Computed values

CsScO2 [No. 166] / SG4 / lowest optical phonon at the zone centre (negative if imaginary) 68.32 cm⁻¹
NaScGeBr3Cl3 [No. 1] / r2SCAN / lowest optical phonon at the zone centre (negative if imaginary) 35.60 cm⁻¹ / mean electronic relative permittivity 3.763 / long-wavelength refractive index (mean over directions) 1.940
Cr4In [No. 87] / LDA / lowest optical phonon at the zone centre (negative if imaginary) 165.0 cm⁻¹
Mn [No. 166], under 5 GPa / MEAM (force field) / lowest optical phonon at the zone centre (negative if imaginary) 78.20 cm⁻¹
SrHgSi [No. 194], +2.4% [0001] uniaxial strain / r2SCAN / lowest optical phonon at the zone centre (negative if imaginary) 49.35 cm⁻¹
Nb2Pd [P4/nmm], at 2 GPa / HSE12s / lowest optical phonon at the zone centre (negative if imaginary) 72.63 cm⁻¹
SrTa2O6 [No. 123] / PBEsol / lowest optical phonon at the zone centre (negative if imaginary) 67.87 cm⁻¹ / mean electronic relative permittivity 5.265 / long-wavelength refractive index (mean over directions) 2.295 / birefringence (extraordinary less ordinary index) -0.015
CrRh4 [No. 87], +1% uniaxial deformation along [100], cell otherwise fixed / PBEsol / lowest optical phonon at the zone centre (negative if imaginary) 160.8 cm⁻¹